hybrid DFT (HSE06) predicts that LaAgOTe in P3m1 has a theoretical electronic band gap of 0.4 eV.